Computed values

| formula | theory | remark | barrier height Φ_Bn [eV] | barrier height Φ_Bp [eV] |
|---|---|---|---|---|
| V on 3C-SiC(110) | r2SCAN with HSE06 band edges | this method failed its lab check | 0.31 | 1.91 |